Calculated properties

Li$_{2}$HCl in R$\bar{3}$m; LDA; depth of absorption at 30.4 nm by TDDFT 458.5 nm; depth of absorption at 58.4 nm by TDDFT 19.1 nm; reflectance at 30.4 nm by TDDFT 0.13 %; reflectance at 58.4 nm by TDDFT 3.2 %; depth of absorption at 30.4 nm over that at 58.4 nm 24.1
WAlC$_{2}$ in P$\bar{6}$m2; r²SCAN; depth of absorption at 30.4 nm by TDDFT 39.7 nm; depth of absorption at 58.4 nm by TDDFT 6.3 nm; reflectance at 30.4 nm by TDDFT 0.39 %; reflectance at 58.4 nm by TDDFT 39.1 %
RuBe in Cmcm; r²SCAN; depth of absorption at 30.4 nm by TDDFT 20.8 nm; depth of absorption at 58.4 nm by TDDFT 6.0 nm; reflectance at 30.4 nm by TDDFT 0.81 %; reflectance at 58.4 nm by TDDFT 26.5 %
RbMgCl$_{3}$ in Pm$\bar{3}$m; r²SCAN; depth of absorption at 30.4 nm by TDDFT 99.5 nm; depth of absorption at 58.4 nm by TDDFT 9.0 nm; reflectance at 30.4 nm by TDDFT 0.46 %; reflectance at 58.4 nm by TDDFT 10.1 %; depth of absorption at 30.4 nm over that at 58.4 nm 11.1
WRe$_{3}$AlB$_{4}$ in Imm2; LDA; depth of absorption at 30.4 nm by TDDFT 33.6 nm; depth of absorption at 58.4 nm by TDDFT 6.0 nm; reflectance at 30.4 nm by TDDFT 0.42 %; reflectance at 58.4 nm by TDDFT 37.4 %
Zr$_{2}$Re$_{6}$Pt in Immm; LDA; depth of absorption at 30.4 nm by TDDFT 17.9 nm; depth of absorption at 58.4 nm by TDDFT 5.7 nm; reflectance at 30.4 nm by TDDFT 0.71 %; reflectance at 58.4 nm by TDDFT 31.6 %
LiBe2AlS4 in I-4; LDA; depth of absorption at 30.4 nm by TDDFT 354.6 nm; depth of absorption at 58.4 nm by TDDFT 20.0 nm; reflectance at 30.4 nm by TDDFT 0.24 %; reflectance at 58.4 nm by TDDFT 11.2 %; depth of absorption at 30.4 nm over that at 58.4 nm 17.7
LiAgGa$_{2}$S$_{4}$ in I$\bar{4}$; r²SCAN; depth of absorption at 30.4 nm by TDDFT 53.9 nm; depth of absorption at 58.4 nm by TDDFT 19.1 nm; reflectance at 30.4 nm by TDDFT 0.17 %; reflectance at 58.4 nm by TDDFT 5.3 %; depth of absorption at 30.4 nm over that at 58.4 nm 2.8
MoC in I41md; LDA; depth of absorption at 30.4 nm by TDDFT 9.6 nm; depth of absorption at 58.4 nm by TDDFT 5.0 nm; reflectance at 30.4 nm by TDDFT 1.65 %; reflectance at 58.4 nm by TDDFT 33.1 %
ZrIrSi in Pnma; r²SCAN; depth of absorption at 30.4 nm by TDDFT 9.7 nm; depth of absorption at 58.4 nm by TDDFT 11.4 nm; reflectance at 30.4 nm by TDDFT 2.95 %; reflectance at 58.4 nm by TDDFT 17.2 %
MgBeAlCl$_{7}$ in R3; LDA; depth of absorption at 30.4 nm by TDDFT 435.1 nm; depth of absorption at 58.4 nm by TDDFT 15.7 nm; reflectance at 30.4 nm by TDDFT 0.19 %; reflectance at 58.4 nm by TDDFT 5.0 %; depth of absorption at 30.4 nm over that at 58.4 nm 27.8
HfCrB$_{4}$ in Cmmm; LDA; depth of absorption at 30.4 nm by TDDFT 13.3 nm; depth of absorption at 58.4 nm by TDDFT 7.3 nm; reflectance at 30.4 nm by TDDFT 1.34 %; reflectance at 58.4 nm by TDDFT 33.8 %
LiAlCl$_{4}$ in Cmcm; LDA; depth of absorption at 30.4 nm by TDDFT 417.6 nm; depth of absorption at 58.4 nm by TDDFT 12.1 nm; reflectance at 30.4 nm by TDDFT 0.29 %; reflectance at 58.4 nm by TDDFT 8.2 %; depth of absorption at 30.4 nm over that at 58.4 nm 34.5
MoTcB$_{2}$C in P6$_{3}$mc; LDA; depth of absorption at 30.4 nm by TDDFT 13.1 nm; depth of absorption at 58.4 nm by TDDFT 5.7 nm; reflectance at 30.4 nm by TDDFT 1.12 %; reflectance at 58.4 nm by TDDFT 37.9 %
Al$_{3}$AsS$_{6}$ in R3; LDA; depth of absorption at 30.4 nm by TDDFT 269.5 nm; depth of absorption at 58.4 nm by TDDFT 25.1 nm; reflectance at 30.4 nm by TDDFT 0.18 %; reflectance at 58.4 nm by TDDFT 6.5 %; depth of absorption at 30.4 nm over that at 58.4 nm 10.7
SiP$_{2}$ in P$\bar{3}$m1; LDA; depth of absorption at 30.4 nm by TDDFT 253.2 nm; depth of absorption at 58.4 nm by TDDFT 22.5 nm; reflectance at 30.4 nm by TDDFT 0.40 %; reflectance at 58.4 nm by TDDFT 21.0 %; depth of absorption at 30.4 nm over that at 58.4 nm 11.3